Q: What does rev-vdW-DF2 give for Al(N(CH3)2)(C2H5) adspecies on the Al-terminated (110) surface of Al3Ti?
A: The shortest bond from adsorbate Al to surface Ti is 2.72 Å, the shortest bond from adsorbate Al to surface Al is 2.83 Å, the shortest bond from adsorbate N to surface Al is 2.00 Å, the Al-C bond length within the adsorbate is 2.00 Å, the C-C bond length within the adsorbate is 1.54 Å and the Al-N bond length within the adsorbate is 2.00 Å.